Pa₃N₄Se (P4/mmm) by HSE06 -> largest sphere-integrated Pa moment magnitude 0.25 Bohr magnetons